Calculated properties

When a surface O atom (bonded to H and Si, and to Hf of the adsorbate; level with the adsorbate-free surface's top heavy atom) beside the adsorbed product of the step Hf-O-H* + HfCl4 → Hf-O-HfCl3* + HCl (earlier: HfCl4 binds at O-H and loses Cl as HCl, then H2O replaces the grafted group's Cl with OH, releasing HCl (three times)) on α-cristobalite SiO2(101) with 4.9 single silanols per nm² (coverage 0.61 per nm²) is calculated with r2SCAN ΔSCF on r2SCAN+rVV10 geometries (remark: its lab check passed, but had no case like this; the product may have lower forms), the O 1s core ionization energy (relative to the vacuum level of the surface with no adsorbate, calibrated using one experimental peak) is 539.83 eV, the binding energy offset of the oxygen 1s photoemission peak from the substrate's own peak is 1.86 eV, the initial-state part of BE(O 1s) − BE(substrate O 1s) is 1.72 eV and the final-state (screening) contribution to the O 1s binding energy shift from the substrate line is 0.14 eV. We ran CCSD(T)//ωB97X-D3(BJ) on the OH⁺ + AsO + 2e⁻ fragmentation channel of gas-phase AsO(OH) under electron impact (remark: not checked against measurements) and found that its thermochemical threshold at 0 K is 16.87 eV. When a C atom (bonded to H, 2 C and Ru; C-C 1.42 to 1.43 Å, C-Ru 2.22 Å; one of 3 alike) of intact adsorbed Ru(EtCp)2 on clean RuAl(110) surface (surface coverage 1.00 nm⁻²) is calculated with r2SCAN ΔSCF on r2SCAN+rVV10 geometries (remark: its lab check passed, but had no case like this; partly dissociated, with a bond stretched by over 18%; at best metastable, as a reacted form is lower; a charge-transfer final state, so the main line may lie higher), the binding energy E$_{b}$ of the carbon 1s level with respect to the Fermi energy after calibration to one experimental line is 284.86 eV. When an In atom (bonded to 6 O; 3.21 Å from the defect) at interstitial H (charge -1; as a hydroxyl; nearest metals Ga at 2.5 Å, Ga at 2.5 Å, In at 2.5 Å, In at 2.6 Å and In at 2.7 Å) in amorphous indium gallium oxide with an atomic In:Ga ratio of 3:1 is calculated with HSE06 on r2SCAN geometries (remark: such values missed their lab check, which had only other elements; a learned potential made the glass; metals trap two of the electrons, and in HSE06 such forms are almost never as stable as charge +1), the ¹¹⁵In quadrupole coupling C_Q (eQV_zz/h) is 244 MHz. When platinum on the zinc site (Pt$_\text{Zn}$) in ZnO (charge +1, spin 1/2, about Cs symmetry, nucleus: O with 3 Zn at 1.93 to 2.03 Å and 1 Pt at 2.03 Å, 2.03 Å from the atom with the most spin, mean of 2 alike) is calculated with HSE06 hybrid DFT, the ¹⁷O principal hyperfine coupling constant (smallest in magnitude) is 1.48 MHz, the ¹⁷O principal hyperfine coupling constant (middle by magnitude) is 3.58 MHz, the ¹⁷O principal hyperfine coupling constant (largest in magnitude) is -22.9 MHz and the core-polarization contribution to the ¹⁷O isotropic hyperfine coupling constant is 5.77 MHz. We ran r2SCAN ΔSCF on r2SCAN+rVV10 geometries on an O atom (bonded to C, and to Si of the surface) of intact adsorbed acetic acid on clean β-Si$_{3}$N$_{4}$(0001) surface (surface coverage 0.67 nm⁻²) (remark: not checked against measurements; the surface is metastable, as it has a lower form; at best metastable, as a reacted form is lower) and found that its O 1s core-level shift with respect to C-bound O in gaseous AcOH is -0.83 eV, its initial-state contribution to the O 1s core-level shift relative to O bonded to C in gas-phase AcOH is 0.89 eV and its O 1s core-level shift minus its initial-state part, relative to O bonded to C in gas-phase AcOH is -1.72 eV. We ran RPBE//rev-vdW-DF2 on the dissociation of adsorbed Ti(CH$_{2}$)(CH$_{3}$) to adsorbed Ti(CH$_{3}$) and CH$_{2}$ on Si-terminated TiSi(210) (lattice constants b < c < a) and found that its activation energy from the adsorbed reactant is 0.73 eV. We ran r2SCAN meta-GGA on an O atom (bonded to 1 In, 1 Ga and 1 Zn; 1.73 Å from the defect) at interstitial H (charge -1; as a hydroxyl; nearest metals Zn at 2.3 Å, Ga at 2.3 Å, In at 2.6 Å, Ga at 2.7 Å and Ga at 3.2 Å) in amorphous InGaZnO4 (remark: such values missed their lab check; a learned potential made the glass; it may ionize in a larger cell; metals trap two of the electrons, and in HSE06 such forms are almost never as stable as charge +1; includes a lasting rearrangement of the glass; the sign means little, as η is near 1) and found that its C_Q(¹⁷O) is -4.28 MHz and its quadrupolar asymmetry parameter η$_{Q}$ is 0.90. When copper on the vanadium site (Cu$_\text{V}$) in VSi$_{2}$ (space group P6$_{2}$22) is calculated with r2SCAN meta-GGA, the point-defect relaxation volume from a 243-site supercell calculation is 1.3 Å3, the shortest defect–Si distance is 2.52 Å and the QTAIM charge of the Cu defect atom is 0.00 e. When the reaction Al* + 3 F* + 3 HCl(g) → Al vacancy + AlCl3(g) + 3 HF(g) at a top Al atom (originally bonded to 3 O and 3 F) on (0001) surface of fluorinated α-Al$_{2}$O$_{3}$, 15.3 F atoms/nm² (1.37 nm² slab cell) is calculated with HSE06-D3(BJ)//r2SCAN+rVV10 (remark: r2SCAN+rVV10 missed its lab check on which materials etch), the energy of the overall reaction per atom removed is 5.07 eV. When a Zn atom (bonded to 4 O; 3.84 Å from the defect) at an O vacancy (charge 0; the missing O was bonded to 2 In and 2 Zn; nearest metals In at 1.3 Å, In at 1.8 Å, Zn at 2.3 Å, Zn at 2.7 Å and Ga at 3.5 Å) in amorphous In-Ga-Zn-O (In:Ga:Zn = 2:1:1) is calculated with LAK on r2SCAN geometries (remark: such values missed their lab check; a learned potential made the glass; includes a lasting rearrangement of the glass; the sign means little, as η is near 1), the ⁶⁷Zn NMR quadrupolar coupling parameter C_Q is 16.9 MHz. When the reaction Si2H6(g) → SiH3* + SiH3* (dissociative adsorption; the two halves go to facing atoms of two dimer rows) at whichever two nearby dimer atoms give the lowest path (bare Si and bare Si) on clean Si(001)-2×1, strained by +3.0% in its plane (2.51 nm² cell) is calculated with rev-vdW-DF2//r2SCAN+rVV10 (remark: r2SCAN+rVV10 missed its lab check on barriers; a bare dimer is flat rather than buckled in some state; a barrierless path may exist; a spin crossing wasn't calculated; on this stretched face a flat dimer may be lower), the E$_{a}$ from the adsorbed state is 0.60 eV, the energy of the transition state above the separated reactants is -0.01 eV, the barrier for the reverse reaction is 2.12 eV and the max(E$_{j}$ − E$_{i}$) over all states i and later states j of the reaction path is 0.60 eV. We ran ωB97X-D3(BJ) on the formation of MoOF$_{3}$ and HF from MoOF$_{4}$ and a free H atom via gas-phase abstraction and found that its Δ$_{r}$S(298 K, 1 bar) is 72.6 J/(mol K) and its ΔZPE_rxn is 14.0 kJ mol⁻¹. When aqueous-phase scission of the silicon–oxygen bond in Si(OH)F$_{2}$-OSiH$_{3}$ (a molecular model for SiO$_{2}$) by the NH$_{2}$O⁻ ion (3 added explicit waters, c(etchant) = 1 mol/L, along the associative path) is calculated with r2SCAN-D4/SMD//B3LYP-D4 (remark: this method missed its lab check), the ΔG(separated reactants → reactant complex) at 25 °C is -42.5 kJ mol⁻¹, the relative Gibbs free energy of TS1 (Si-O bond forming and 2 H transfers, 25 °C, separated reactants set to zero) is -11.8 kJ mol⁻¹, the free energy of intermediate 1 (adduct) at 25 °C with respect to the separated reactants is -61.9 kJ mol⁻¹, the ΔG of TS2 vs. separated reactants (Si–O formation, 25 °C) is -18.7 kJ mol⁻¹, the second-intermediate free energy referenced to the free reactants (adduct, 25 °C) is -29.9 kJ mol⁻¹ and the free energy of the third transition state (Si-O bond breaking) with respect to the isolated reactants at 25 °C is 4.2 kJ mol⁻¹. When the aqueous cleavage of the Si-C bond of Si(OH)3-CH3 (a cluster model of a low-k organosilicate) by HF (3 further explicit waters, etchant at 1 mol/L, associative path) is calculated with DLPNO-CCSD(T)/CBS//B3LYP-D4 plus ωB97M-V/SMD solvation (remark: this method missed its lab check), the ΔG‡ at 25 °C (maximum rise in G from the reactants or any prior minimum) is 170.2 kJ mol⁻¹ and the log10 k (Eyring, per bond, k in s⁻¹, 25 °C, 1 M etchant) is -17.0. When interstitial boron diffusion in MnP-type NiSi (path: the lowest for long-range travel along one line) is calculated with DFT (PBEsol) (remark: a rival form or path lies close; not checked against measurements), the migration volume ΔV$_{m}$ = ∂E$_{m}$/∂P is 4.4 Å3, the strain derivative of the migration barrier for biaxial strain in the (001) plane (tensile positive) is -22 meV/% and the dE_m/dε (uniaxial stress ∥ [100], tensile ε > 0) is -32 meV/%. We ran rev-vdW-DF2 on the reaction Si(CH3)2* → SiCH3* + CH3* on Al-terminated θ-CuAl2(001) and found that its TS Si···C distance (bond cleavage) is 2.50 Å, its magnitude of the imaginary vibrational wavenumber at the saddle point, slab kept rigid is 218 cm-1, its q$_{ads}$(TS), net Bader charge is -1.53 e and its ZPE difference between transition state and initial state is -0.05 eV. We ran HISS on a tantalum interstitial defect (Ta$_\text{i}$) in monoclinic HfO$_{2}$ (space group P2$_{1}$/c) (net magnetization 1 μB (q = -2), 0 μB (q = -3)) (remark: one charge is never the lowest (negative U); such values missed their lab check) and found that its Franck-Condon photoionization energy for electron release from charge -3 is 1.02 eV. When the Σ19 (116)[1-10] symmetric tilt grain boundary in fcc Al is calculated with r2SCAN meta-GGA (remark: not checked against measurements; a lower structure may exist; the cut leaves faces that lie above the crystal's plain ones), the work of separation (W$_{sep}$) is 1.74 J/m2. We ran CCSD(T)//PBE0-D3(BJ) on the gas-phase reaction Al(iPr-amd)Cl2 → Al(CH3)Cl2 + CH3CH(CH3)NCNCH(CH3)CH3 (iPr-amd: N,N'-diisopropylacetamidinate) (remark: the same calculation in ωB97M-V missed its lab check on main-group barriers; the saddle lies below the separated products; a bond opens before this saddle, over an unknown barrier) and found that its ΔH‡(298 K), single step is 255.0 kJ mol⁻¹. We ran LAK ΔSCF on r2SCAN geometries on an O atom (of a hydroxyl; neighbours In at 2.16 Å (which has 6 O), Zn at 2.16 Å (5 O), Zn at 2.18 Å (5 O); H at 0.966 Å; 0.97 Å from the defect) at interstitial H (charge +1; as a hydroxyl; nearest metals Zn at 2.6 Å, Zn at 2.6 Å, In at 2.6 Å, Zn at 2.8 Å and Zn at 2.8 Å) in amorphous In-Ga-Zn-O (In:Ga:Zn = 5:1:6) (remark: a learned potential made the glass; includes a lasting rearrangement of the glass; without the cell's charged background, about 0.2 eV higher per unit of positive charge) and found that its O 1s binding energy relative to the average for oxygen in the defect-free film is 1.37 eV. When the gas-phase reaction GeI4 + HF → GeFI3 + HI is calculated with ωB97M(2)//PBE0-D3(BJ), the ΔH_298K for the reaction is 24.0 kJ mol⁻¹. When interstitial manganese diffusion in zincblende Si$_{0.5}$Ge$_{0.5}$ (space group F$\bar{4}$3m) (an ordered alloy, path: the lowest for long-range travel, charge +1) is calculated with r2SCAN meta-GGA (remark: not checked against measurements), the migration barrier is 0.50 eV, the migration volume ΔV$_{m}$ = ∂E$_{m}$/∂P is 5.9 Å3, the lowest slope of migration energy vs. tensile biaxial strain in the (001) plane among hop orientations is -53 meV/%, the maximum ∂E$_{m}$/∂ε$_{biax}$ over orientations, (001) plane, tensile strain positive is -34 meV/%, the minimum strain derivative of the migration barrier over orientations, uniaxial stress along [110] (tensile strain positive) is -41 meV/% and the maximum strain derivative of the migration barrier over orientations, uniaxial stress along [110] (tensile strain positive) is -2 meV/%. When free-standing 2H-WSe$_{2}$ monolayer with Na at the W site is calculated with dielectric-dependent range-separated hybrid r2SCAN (remark: such values missed their lab check), the transition level ε(-/2-) measured from the VBM is 2.23 eV, the transition level ε(-/2-) measured down from the CBM is 0.35 eV and the vacuum-referenced (-1/-2) charge transition level is -3.54 eV.